Simulation summary

Crystal, Symmetry, System, Functional, Remark, Result
amorphous In-Ga-Zn oxide (In:Ga:Zn = 2:1:3), -, "Ga atom (bonded to 4 O at 1.82 to 1.87 Å), defect-free, quenched sample 3", r²SCAN with semicore states, such values missed their lab check; a learned potential made the glass, nuclear quadrupole coupling constant C_Q of ⁷¹Ga -15.0 MHz
Pt interstitial in a-Ni50Ta50, -, "initially placed in the largest voids and relaxed, averaged over sites", RPBE on r²SCAN geometries, not checked against measurements; a learned potential made the glass, "E_sol (ref. bulk Pt) -0.52 eV; solution energy at the saddle point of the lowest-barrier hop, relative to bulk Pt 1.03 eV"
zircon-type ZrSiO4, -, "F-La pair (F_O–La_Zr), charge +1, spin 1/2, about C1 symmetry, nucleus: Zr with 8 O at 2.05 to 2.31 Å, 2.11 Å from the atom with the most spin", r²SCAN on HSE06 geometries, the defect's images may have set the spin's place, ⁹¹Zr quadrupole coupling constant CQ -26.5 MHz; site spin magnetisation (Voronoi-cell integration) -0.012 electrons
"CuCl* → Cu* + Cl* on θ-CuAl2(001) terminated by Al, C2H5-precovered at 6.2 per nm²", -, supercell area of 1.46 nm², harmonic transition-state theory on optB88-vdW//rev-vdW-DF2, the same calculation in rev-vdW-DF2 missed its lab check on clean surfaces' barriers; the surface itself rearranges; the layer rearranges into a lower form than its reference; an adsorbed atom has sunk below the surface; the layer has a lower arrangement that the search missed, "log10(k_rev/s⁻¹) at 300 °C, per site at unit coverages 1.3"
α-cristobalite SiO2(101) with 4.9 single silanols per nm², -, "band of the O-H stretch of hydrogen-bonded OH bonded to Si (the higher in wavenumber of 2 such; one mode per cell) at the reacting site after the step Al-O-H* + Hf(NMe2)4 → Al-O-Hf(NMe2)3* + HNMe2 (earlier: AlMe3 monomer binds at O-H and loses Me as CH4, then H2O replaces the grafted group's Me with OH, releasing CH4 (twice)), 1.6 nm² cell", r²SCAN+rVV10, the product may have lower forms, "avg. bond length (stretching bonds) 0.994 Å; k∥ (Cartesian, interatomic, along the bond) 35.3 eV/Å²; H···O hydrogen bond distance 1.67 Å"
glassy As2Se3, -, "one HF molecule, bottleneck of one cell, d(center–nearest atom) = 1.81 Å in the unperturbed host, guest–host d_min = 2.14 Å for H···Se", r²SCAN+rVV10, a learned potential made the glass; a lower path may be missing, "hop length 3.5 Å; largest net atomic displacement in the glass network on barrier crossing 0.9 Å; ETS − E(shallower site) for that single hop at coarser settings 0.16 eV; barrier height of that single hop above the lower of its two minima, at coarser numerical settings 0.36 eV"
hafnium zirconate (HfZrO4), #7, "C-Y pair (C_O–Y_Zr), polar orthorhombic phase, Hf and Zr in alternate (001) planes, charge -1, on the O site with 2 Hf at 2.13 to 2.25 Å and 2 Zr at 2.13 to 2.26 Å, atom: C with 1 O at 1.59 Å, 2 Hf at 2.11 to 2.32 Å, 1 Zr at 2.12 Å and 1 Y at 2.45 Å, part of the defect", HSE06 ΔSCF on r²SCAN geometries, such values missed their lab check, C 1s XPS chemical shift vs. C on the O site (q = -2) 2.62 eV
Zr segregant at the Ta-terminated Mo(110)/WC-type TaN(0001) coincidence interface, -, "on the most strongly compressed Mo site, 1.05 nm²/solute, 15:14 matched surface cells, rotated 0.4°, TaN strained by 1.4%/-0.7%", r2SCAN meta-GGA, "not checked against measurements; an idealized interface, with no sites tried inside the TaN", energy change on moving the solute from a substitutional site in bulk Mo to the segregation site 0.07 eV
molybdenum (Mo), #229, "Ti_Mo–P_Mo defect pair, 108-site cell, d = 2.73 Å (sites 2.73 Å apart), no host neighbours in common", RPBE on rescaled r²SCAN geometries, the same calculation in r2SCAN missed its lab check on indium's pairs in Cu and Ag, Eb (positive if bound) -0.112 eV
"freestanding (001)-oriented Hf0.5Zr0.5O2 thin film 6 cation layers thick, cut from the ferroelectric orthorhombic Pca2_1 phase", -, "P along c, Hf/Zr alternating planes, 1×2, +P face capped with 2 OH⁻ and −P face with 2 H⁺, 1×Be_Hf and 1×V_O per 53 Å² cell, dopants in the centre layers", r²SCAN+rVV10, not checked against measurements; the doped film is only metastable; includes a rearrangement of a face, Be solution energy with wurtzite BeO as the Be source and monoclinic HfO2 as the sink 2.140 eV per Be
tungsten(IV) selenide (WSe2), -, "W primary knock-on atom (PKA), 2H polytype, 6-fold Se-coordinated, 150-atom supercell at 0 K, r2SCAN+rVV10 lattice constants, recoil ~3° off a bond axis, pointing away from that neighbour, 42° from the nearest bond direction, 47° from the c axis, impact parameter 1.4 Å to the Se atom 3.9 Å ahead", r²SCAN molecular dynamics, not checked against measurements; from the kinematics of one head-on collision with a free atom, lowest Xe ion impact energy that can deliver the threshold recoil for any residual damage 24.4 eV; minimum electron kinetic energy to reach the recoil threshold for any residual lattice damage 1000 keV
zinc-blende GaP, F-43m, "Si on Ga's site next to a vacancy of Ga, charge 0, Cs symmetry, local vibrational mode: the 2nd highest of 4", r2SCAN meta-GGA, the ground state's spin is unsure; a nearby empty level may soften the modes too much, "harmonic vibrational wavenumber 443 cm^-1; harmonic vibrational frequency (64-site supercell, single k-point) 436 cm^-1; ω_harm (defect ²⁸Si → ³⁰Si) 435 cm^-1"
clean Ge(001)-2×1, -, "band of the Ge-H stretch of GeH bonded to three Ge (one mode per cell) at the reacting site after the step SiH3CH3(g) → SiH2CH3* + H* (at the two atoms of one dimer (bare Ge and bare Ge)), 2.6 nm² cell", DFT (PBEsol), not checked against measurements; the product may have lower forms, surface-normal component of the infrared intensity per cell 19 km/mol
amorphous phase of In-Ga-Zn-O with 1:4:1 cation stoichiometry, -, "O atom (bonded to 2 Ga and 1 Zn; 3.60 Å from the defect) at interstitial H (charge +1; as a hydroxyl; nearest metals Ga at 2.3 Å, In at 2.5 Å, In at 2.5 Å, Ga at 2.6 Å and Ga at 2.8 Å)", HSE06 on r²SCAN geometries, such values missed their lab check; a learned potential made the glass, ¹⁷O QCC (C_Q) 5.66 MHz
BP (F-43m) with Si on 6.25% of the P sites (2.7×10²¹ cm⁻³), -, "periodic array of neutral dopants, at the undoped r2SCAN lattice, site symmetry -43m", r2SCAN meta-GGA, not checked against measurements, mean NN distance dNN of Si 2.015 Å; off-site displacement of the silicon atom 0.00 Å; ⟨dNN⟩ of the replaced atom in the pure host 1.964 Å
galena (lead monosulfide), #225, "substitutional Ca on the Pb site (Ca_Pb), optimal growth conditions for doping, Ca at -3.61 eV and Pb at 0 eV on a chemical-potential scale where the pure elements are 0", r²SCAN+rVV10 with HSE06 band edges, not checked against measurements, formation energy at the VBM for charge state 0 0.12 eV; formation energy with the Fermi level at midgap 0.12 eV
"ZrO2(-111) (monoclinic, hydroxylated, bridging OH at 4.5 nm⁻²)", -, "N atom (bonded to 2 C and Ta; one of 5 alike) of intact adsorbed Ta(NMe2)5, adsorbed at an areal density of 0.75/nm²", r²SCAN on r²SCAN+rVV10 geometries, "at best metastable, as a reacted form is lower; a bond of the surface opens", "Q_Bader of N (ground state) -1.24 e; Bader atomic charge q(N) in the core-hole final state, hole charge counted -1.18 e; adsorbate's uptake of Bader electrons in response to core ionisation (overstates the charge transfer) 0.10; spread of the N 1s initial-state shifts across like atoms (highest minus lowest) 0.36 eV"
non-crystalline HfO2 layer over a non-crystalline SiO2 underlayer, -, O atom (bonded to 2 Si at 1.65 to 1.72 Å and 1 Hf at 2.40 Å; 3.5 Å from the defect's centre; 1.5 Å into the amorphous SiO2 from the interface) at interstitial H (charge +1; 0.9 Å into the amorphous SiO2 from the interface) in a stack, r²SCAN ΔSCF on HSE06 geometries, atoms' shifts narrowly missed their lab check; one small model of the interface, O 1s BE shift vs. the same atom without the defect 0.63 eV
gaseous MgCpCl⁺, -, "doublet, cation of: chloro(cyclopentadienyl)magnesium", ωB97X-D3(BJ), -, vibrational zero-point energy 2.241 eV
three-coordinate B bonded to three Si atoms in place of a dangling-bond Si near the Si2N2O/Si(001) boundary, -, 1.0 Å from interface 2 on the Si side, HSE06 hybrid DFT, one site in one model, "total spin magnetization in charge state -1 1 μ_B; d(B–Si), shortest bond of the B atom, q = -1 2.046 Å; intrinsic atomic orbital (IAO) partial charge of B in charge state -1 -0.69 e; largest Hirshfeld atomic magnetic moment, on B, in charge state -1 0.43 μ_B"
CdI2-type hafnium(IV) sulfide, -, "Co interstitial (Co_i), Δμi = 0 for all elements, relative to the elemental phases", HSE06 hybrid DFT, a lower state may be missing; a hybrid suits this metal reservoir poorly; not checked against measurements, "formation energy with the Fermi level at midgap -0.98 eV; energetically most favorable charge state, Fermi level halfway between VBM and CBM 2 e; formation energy at the VBM for charge state +2 -2.85 eV; formation energy at the VBM for charge state +1 -1.88 eV"
wurtzite aluminium nitride, -, "Y-vacancy pair (Y_Al–v_Al), charge -1, spin 1, about Cs symmetry, nucleus: N with 4 Al at 1.88 to 1.89 Å, 2.89 Å from the atom with the most spin, mean of 2 alike", HSE06 hybrid DFT, -, ¹⁴N A-tensor eigenvalue of smallest magnitude 0.64 MHz; principal component of A(¹⁴N) with the second-largest magnitude 0.65 MHz; largest-magnitude principal value of the ¹⁴N hyperfine tensor 3.41 MHz; part of the ¹⁴N hyperfine constant a_iso due to core-electron spin polarization -0.83 MHz
extra tin atom in porous organosilicate glass (SiCOH) with a 2:3 methyl-to-Si ratio, -, midgap Fermi level, r2SCAN meta-GGA, not checked against measurements; the glass is a bond-switching model; a higher charge may be more stable; no lower charge was tried, equilibrium charge state 0.00 e
tantalum(III) nitride (TaN), #225, "isolated 3.08 nm thick (100) slab, 14-layer slab", r2SCAN meta-GGA, not checked against measurements; partly reconstructed from the ideal cut, formation energy per atom relative to the parent bulk crystal at 0 K -0.026 eV atom⁻¹; excess energy normalized by the nominal surface area at 0 K -0.61 J m⁻²
interstitial H atom close to the interface of amorphous HfO2 with single-layer WS2, -, "site in a-HfO2 at 5.6 Å from interface no. 2, bound to 1 O in the +1 state and to 3 Hf in the -1 state", HISS, one site in one model; one charge is only metastable; its depth differs with its charge; the same calculation in HSE06 missed its lab check, (+1/-1) charge transition level above the VBM of monolayer WS2 2.82 eV
non-crystalline Al2O3 layer over a non-crystalline InGaZn4O7 underlayer, -, "O atom (bonded to 1 H at 0.99 Å, 1 Zn at 1.97 Å and 1 In at 2.16 Å; bonded to the added H; 6.3 Å into the amorphous InGaZn4O7 from the interface) at N on O's site with added H (charge +3; spin moment 1 μB; 5.8 Å into the amorphous InGaZn4O7 from the interface) in a stack", PBEsol ΔSCF on HSE06 geometries, atoms' shifts narrowly missed their lab check; one small model of the interface; the mean of any spin-split line; includes a wider rearrangement of the stack; atoms move off their sites, O 1s BE shift vs. the same atom without the defect 1.90 eV
an extra Rh atom in amorphous CaMgSi2O6, -, mean over cells' lowest sites, r2SCAN meta-GGA, not checked against measurements; a learned potential made the glass, ε(+3/+2) − Ev 1.27 eV; ε(+2/+1) − Ev 1.98 eV; ε(+1/0) − Ev 2.66 eV; ε(0/-1) − Ev 2.90 eV
anatase titanium(IV) oxide, -, "substitutional Ni on the Ti site (Ni_Ti), total spin moment of 0 μB in the 0 charge state and 1 μB in the -1 charge state", DD-r²SCAN, the same atoms are lower as another defect; the host also self-traps holes; such values missed their lab check, "vertical PL energy, valence band hole captured by the defect at q = -1 0.31 eV; Franck-Condon photoionization energy for hole release from charge 0 2.21 eV"
diamond (111) face with all other surface sites capped by H atoms, -, "reaction B(CH3)3(g) → B(CH3)2* + CH3* (dissociative adsorption) at two neighbouring top atoms (bare C and bare C), 0.88 nm² supercell", HSE06-D3(BJ)//r²SCAN+rVV10, r2SCAN+rVV10 missed its lab check on barriers; a spin crossing wasn't calculated; a structure isn't fully relaxed; its electronic state is in doubt, ETS relative to separated reactants -0.05 eV
pristine NiAl(110), -, "ordered monolayer of the phosphonic acid C12H24F3O3P (R-PO(OH)2 → RPO3H* + ½ H2, R = 12,12,12-trifluorododecyl), surface density 2.89 molecules per nm², 1 in each cell", rev-vdW-DF2, this kind of calculation missed its lab check; such tilts were far too large, off-normal tilt of the molecular chains 58 degrees
reaction TiCpCl2* → TiCl2* + (Cp)* on Si/Ti-terminated C54-TiSi2(131) (axes a < b < c), -, -, rev-vdW-DF2, this method puts whole depositions too far uphill, "reaction energy E_rxn, non-interacting separate adsorbates -0.27 eV"
one Ir-for-Si substitution 1.9 Å deep in TaSi2(10-12) with Si termination, -, -, BEEF-vdW on rescaled rev-vdW-DF2 geometries, the same calculation in rev-vdW-DF2 missed its lab check on pure metals, "ΔE_sub (Ir from Ir(s), Si to Si(s)) 0.72 eV; energy of segregation from the corresponding site 4.2 Å deep to this site (negative if favorable) -0.54 eV"